Calculated properties

Ag₉Si₂O₈(NO₃) (P1, no. 1)
functional: r2SCAN
DOS effective mass m_d* of the conduction band: 0.59 m0
300 K effective density of conduction-band states N_C: 1.1e+19 cm^-3
spacing of the two lowest CBs: 1.69 eV
effective mass (holes): 6.4 m0
hole density-of-states effective mass: 9.3 m0
effective valence band density of states (300 K): 7.1e+20 cm^-3

BaMgSiSe4 (P21/m)
functional: r2SCAN+rVV10
DOS effective mass m_d* of the conduction band: 0.59 m0
300 K effective density of conduction-band states N_C: 1.1e+19 cm^-3
spacing of the two lowest CBs: 0.53 eV
effective mass (holes): 0.94 m0
hole density-of-states effective mass: 1.5 m0
effective valence band density of states (300 K): 4.7e+19 cm^-3

C₅H₁₂N₈O₈ (I4̄, no. 82)
functional: r2SCAN+rVV10
DOS effective mass m_d* of the conduction band: 4.5 m0
300 K effective density of conduction-band states N_C: 2.4e+20 cm^-3
spacing of the two lowest CBs: 0.15 eV
effective mass (holes): 6.4 m0
hole density-of-states effective mass: 10 m0
effective valence band density of states (300 K): 8.4e+20 cm^-3

BaAgZnF6 (C2)
functional: r2SCAN
DOS effective mass m_d* of the conduction band: 9.7 m0
300 K effective density of conduction-band states N_C: 7.6e+20 cm^-3
energy separation to the next conduction band of the same spin: 3.59 eV
energy offset to the CBM of the other spin channel: 3.43 eV
effective mass (holes): 17 m0
hole density-of-states effective mass: 8.9 m0

Na₆Ni₃MnSb₂O₁₂ (P2, no. 3)
functional: r2SCAN+U
DOS effective mass m_d* of the conduction band: 0.34 m0
300 K effective density of conduction-band states N_C: 5e+18 cm^-3
energy separation to the next conduction band of the same spin: 1.02 eV
energy offset to the CBM of the other spin channel: 0.01 eV
effective mass (holes): 11 m0
hole density-of-states effective mass: 8.8 m0

K₂NaAlAs₂ (Ibam, no. 72)
functional: r2SCAN+rVV10
DOS effective mass m_d* of the conduction band: 0.19 m0
300 K effective density of conduction-band states N_C: 2.1e+18 cm^-3
spacing of the two lowest CBs: 0.70 eV
effective mass (holes): 2.0 m0
hole density-of-states effective mass: 4.5 m0
effective valence band density of states (300 K): 2.4e+20 cm^-3

PaVSiO6 (P312)
functional: r2SCAN
DOS effective mass m_d* of the conduction band: 4.4 m0
300 K effective density of conduction-band states N_C: 2.3e+20 cm^-3
energy separation to the next conduction band of the same spin: 0.07 eV
effective mass (holes): 12 m0
hole density-of-states effective mass: 14 m0
effective valence band density of states (300 K): 1.3e+21 cm^-3

Tl₅AcS₄ (C2/m, no. 12)
functional: r2SCAN+rVV10
DOS effective mass m_d* of the conduction band: 0.94 m0
300 K effective density of conduction-band states N_C: 2.3e+19 cm^-3
spacing of the two lowest CBs: 0.80 eV
effective mass (holes): 0.37 m0
hole density-of-states effective mass: 0.51 m0
effective valence band density of states (300 K): 9.1e+18 cm^-3

C₆H₈Cl₈N₄Pt (Pnnm, no. 58)
functional: r2SCAN+rVV10
DOS effective mass m_d* of the conduction band: 8.2 m0
300 K effective density of conduction-band states N_C: 5.9e+20 cm^-3
spacing of the two lowest CBs: 0.00 eV
effective mass (holes): 6.4 m0
hole density-of-states effective mass: 10 m0
effective valence band density of states (300 K): 8.3e+20 cm^-3

K2NiRh2O6 (C2/m)
functional: r2SCAN+U
DOS effective mass m_d* of the conduction band: 7.0 m0
300 K effective density of conduction-band states N_C: 4.6e+20 cm^-3
energy separation to the next conduction band of the same spin: 0.14 eV
energy offset to the CBM of the other spin channel: 1.97 eV
effective mass (holes): 3.6 m0
hole density-of-states effective mass: 4.4 m0

Ca(SH)I (P6₃mc, no. 186)
functional: r2SCAN+rVV10
DOS effective mass m_d* of the conduction band: 1.8 m0
300 K effective density of conduction-band states N_C: 5.9e+19 cm^-3
spacing of the two lowest CBs: 0.13 eV
effective mass (holes): 1.4 m0
hole density-of-states effective mass: 2.4 m0
effective valence band density of states (300 K): 9.3e+19 cm^-3

RaY₂PdO₅ (P4/mbm, no. 127)
functional: r2SCAN
DOS effective mass m_d* of the conduction band: 10 m0
300 K effective density of conduction-band states N_C: 8.1e+20 cm^-3
spacing of the two lowest CBs: 0.00 eV
effective mass (holes): 3.3 m0
hole density-of-states effective mass: 7.3 m0
effective valence band density of states (300 K): 5e+20 cm^-3

BiAuSeS (R3m)
functional: r2SCAN+rVV10
DOS effective mass m_d* of the conduction band: 0.35 m0
300 K effective density of conduction-band states N_C: 5.1e+18 cm^-3
spacing of the two lowest CBs: 1.25 eV
effective mass (holes): 0.74 m0
hole density-of-states effective mass: 4.2 m0
effective valence band density of states (300 K): 2.2e+20 cm^-3

Sr₂CmO₄ (Pbam, no. 55)
functional: r2SCAN
DOS effective mass m_d* of the conduction band: 4.5 m0
300 K effective density of conduction-band states N_C: 2.4e+20 cm^-3
energy separation to the next conduction band of the same spin: 0.13 eV
effective mass (holes): 3.5 m0
hole density-of-states effective mass: 7.0 m0
effective valence band density of states (300 K): 4.7e+20 cm^-3

Tl₂CuRhBr₆ (Fm3̄m, no. 225)
functional: r2SCAN+rVV10
DOS effective mass m_d* of the conduction band: 0.74 m0
300 K effective density of conduction-band states N_C: 1.6e+19 cm^-3
spacing of the two lowest CBs: 2.15 eV
effective mass (holes): 0.84 m0
hole density-of-states effective mass: 6.7 m0
effective valence band density of states (300 K): 4.3e+20 cm^-3

Al2Ge2O7 (C2/m)
functional: r2SCAN
DOS effective mass m_d* of the conduction band: 0.37 m0
300 K effective density of conduction-band states N_C: 5.6e+18 cm^-3
spacing of the two lowest CBs: 3.61 eV
effective mass (holes): 2.7 m0
hole density-of-states effective mass: 5.5 m0
effective valence band density of states (300 K): 3.3e+20 cm^-3